DFT results

Within r2SCAN+rVV10 with HSE06 band edges, F_S in Ba3S4SnTe (Cmcm) (at (0, 0.11, 0.55), Wyckoff 8f) is found to have a (+/−) transition level above the valence band of 1.15 eV and a (+/−) transition level below the conduction band of 1.61 eV.

Within DFT-HSE06, interstitial Cd in CdZnO2 (Pna21) (remark: further charges may be stable) is found to have a (2+/+) double donor level above the valence band of 1.53 eV, a (2+/+) double donor level below the conduction band of 0.07 eV, a (+/0) donor level above the valence band of 1.58 eV and a (+/0) donor level below the conduction band of 0.02 eV.

Within r2SCAN+rVV10 with HSE06 band edges, interstitial H in CuP2Se (Pbca) is found to have a (+/−) transition level above the valence band of 0.71 eV and a (+/−) transition level below the conduction band of 0.75 eV.

Interstitial H in zinc-blende MgSe (F-43m) was studied in r2SCAN+rVV10 with HSE06 band edges, where its (+/−) transition level above the valence band equals 1.99 eV and its (+/−) transition level below the conduction band equals 1.68 eV.